Computed values

* a-HfO2 (6.7 OH/nm²), reaction O-H* + Hf(MeCp)2Me2 → O-Hf(MeCp)2Me* + CH4 (Hf(MeCp)2Me2 = dimethylbis(methylcyclopentadienyl)hafnium), 1.19 nm² supercell, gas pressure 10 Pa: transition-state theory on r2SCAN+rVV10 (remark: not checked against measurements; one patch of a glass that a learned potential made) Arrhenius activation energy of desorption of the gaseous product (250 °C) 0.17 eV, log10 of the prefactor of desorption of the gaseous product in s⁻¹ (250 °C) 12.9, log10 of the rate constant of desorption of the gaseous product in s⁻¹ (250 °C) 11.3
* clean Ru(0001) surface, surface Ru atom (bonded to 9 Ru, and to N of the adsorbate; level with the adsorbate-free surface's top heavy atom; one of 2 alike) beside intact adsorbed N2H4, θ = 0.99 nm⁻²: PBEsol ΔSCF on r2SCAN+rVV10 geometries core-level Ru 3d5/2 binding energy (from the Fermi level, calibrated to one measured line) 279.85 eV, core-level Ru 3d5/2 binding-energy shift (relative to the substrate's own line) -0.14 eV
* oxygen vacancy (V_O) in the vicinity of the SiO2/Si(110) interface, at a depth of 0.9 Å in amorphous SiO2 from interface 2, 2-fold coordinated by Si: HSE (remark: one site in one model; shallow levels aren't counted) stable charge across the gap of Si 0.00 e
* tungsten monocarbide (space group P-6m2), free-standing [10-10] NW (diameter 0.97 nm), 36-atom W18C18 repeat unit: r²SCAN (remark: not checked against measurements) excess energy over the bulk crystal (0 K) 1.228 eV/atom, excess energy per nominal surface area (0 K) 4.58 J/m²
* pristine NiAl (110) facet, Si atom (bonded to 3 H, and to 2 Ni of the surface; one of 2 alike) of intact adsorbed Si2H6, θ = 1.08 nm⁻²: r2SCAN ΔSCF on r2SCAN+rVV10 geometries (remark: not checked against measurements; partly dissociated, with a bond stretched by over 18%) core-level Si 2p3/2 binding-energy shift (relative to Si bonded to 3 H and Si in gaseous Si2H6, after adding the adsorbate-free surface's work function) -1.90 eV, initial-state part of the Si 2p3/2 shift (relative to Si bonded to 3 H and Si in gaseous Si2H6, after adding the adsorbate-free surface's work function) 1.11 eV, final-state (screening) part of the Si 2p3/2 shift (relative to Si bonded to 3 H and Si in gaseous Si2H6, after adding the adsorbate-free surface's work function) -3.01 eV
* α-cristobalite SiO2(101) with 4.9 single silanols per nm², etch step (*O)3SiCl + H2O(g) → (*O)2SiCl(OH) + *OH (H2O breaking the Si-O back bond), 1.63 nm² cell: HSE06-D3(BJ)//r2SCAN+rVV10 (remark: r2SCAN+rVV10 missed its lab check on barriers; a higher saddle may lie on the way) activation barrier (from the adsorbed state) 1.77 eV, transition-state energy (relative to the separated reactants) 1.15 eV, reverse barrier 1.14 eV
* pair of neutral Lu and Pt atoms in vacuum, unrestricted formalism, lowest electronic state obtained: scalar-relativistic LDA (remark: unlike r2SCAN's) net number of unpaired spins (0.6 Å apart) 3, net number of unpaired spins (0.9 Å apart) 1
* step Si3H8* + Br* → SiH3SiH2SiH2* + HBr* on the Si-terminated (112) facet of the tetragonal phase of MoSi2: rev-vdW-DF2 Si-H distance in the transition state (breaking bond) 1.80 Å, H-Br distance in the transition state (forming bond) 1.84 Å, magnitude of the transition state's imaginary frequency (rigid slab) 675 cm-1, net Bader charge on the adsorbate in the transition state -0.36 e, zero-point correction to the forward barrier -0.11 eV
* reaction LaHCl2(g) + e⁻ → LaHCl⁻(g) + Cl(g): B2GP-PLYP-D3(BJ)//ωB97X-D3(BJ) (remark: not checked against measurements) thermochemical threshold energy at 0 K 4.27 eV
* amorphous phase of In-Ga-Zn-O with 2:1:1 cation stoichiometry, Ga atom (with a share of the trapped electrons; neighbours O at 1.82, 1.90 and 1.95 Å; nearest metal In at 2.71 Å; 1.67 Å from the defect) at an O vacancy (charge 0; the missing O was bonded to 1 In and 2 Ga; nearest metals In at 1.5 Å, Ga at 1.7 Å, Ga at 2.8 Å, Zn at 3.2 Å and Zn at 3.3 Å): r²SCAN (remark: not checked against measurements; a learned potential made the glass; with the core hole its sign may differ) initial-state Ga 1s binding-energy shift (relative to its element's mean in the defect-free film) 0.21 eV, initial-state Ga 1s binding-energy shift (relative to the same atom without the defect) 0.19 eV
* vapor-phase ligand metathesis of RhCl(PF3)2 with AlH(CH3)2 giving RhH(PF3)2 and Al(CH3)2Cl: CCSD(T)//ωB97X-D3(BJ) (remark: not checked against measurements) reaction enthalpy at 298 K -72.5 kJ/mol
* amorphous phase of In-Ga-Zn-O with 1:3:6 cation stoichiometry, Zn atom (bonded to 4 O; 3.61 Å from the defect) at an O vacancy (charge 0; the missing O was bonded to 1 Ga and 3 Zn; nearest metals Zn at 1.5 Å, Zn at 1.6 Å, Zn at 1.9 Å, Ga at 2.6 Å and Zn at 3.1 Å): HSE06 on r2SCAN geometries (remark: such values missed their lab check; a learned potential made the glass; includes a lasting rearrangement of the glass) quadrupole coupling C_Q of ⁶⁷Zn 29.2 MHz
* amorphous InGaZnO4 of low density (5.24 g/cm³), In atom (bonded to 6 O at 2.09 to 2.28 Å), defect-free, quenched sample 6: r²SCAN (remark: such values missed their lab check, which had only other elements; a learned potential made the glass) quadrupole coupling C_Q of ¹¹⁵In -192 MHz, field-gradient asymmetry η 0.64
* gas-phase reaction V(NEt2)4 → VH(NEt2)3 + EtN=CHMe: transition-state theory on ωB97M(2)//PBE0-D3(BJ) (remark: not checked against measurements) log10 of the high-pressure rate constant in s⁻¹ (200 °C) -9.0, log10 of the high-pressure rate constant in s⁻¹ (300 °C) -5.2, log10 of the high-pressure rate constant in s⁻¹ (400 °C) -2.4
* Si–H bond scission by F⁻(aq) in the silicon model cluster SiH(SiH3)2–H, 1 further explicit water, etchant at 1 mol/L, associative path: LC-ωPBE-D3(BJ)/SMD//B3LYP-D4 (remark: this method missed its lab check; with so few waters the separated reactants lie too high, so the etchant seems too reactive) Gibbs energy of the reactant complex relative to the separated reactants (25 °C) 24.6 kJ/mol, Gibbs energy of the first transition state relative to the separated reactants (Si-F forms, 25 °C) 33.9 kJ/mol, Gibbs energy of the intermediate relative to the separated reactants (adduct, 25 °C) 20.9 kJ/mol, Gibbs energy of the second transition state relative to the separated reactants (Si-H breaks and H transfer, 25 °C) 83.2 kJ/mol, Gibbs energy of the product complex relative to the separated reactants (25 °C) -25.1 kJ/mol
* (111) surface of TiN with a full oxygen overlayer where the next nitrogen layer would lie and hydrogen on every third oxygen atom, In atom (bonded to 3 C, and to O of the surface) of intact adsorbed InMe3, θ = 1.08 nm⁻²: r2SCAN on r2SCAN+rVV10 geometries (remark: an idealized termination) Bader charge of In (ground state) 1.31 e